Computed values

Compound, Theory, Remark, Nearest-neighbour Sn–Sn distance [Å]
Σ5 (210)[001] symmetric tilt grain boundary in β-Sn, r2SCAN, r2SCAN puts another bulk phase lower, 3.02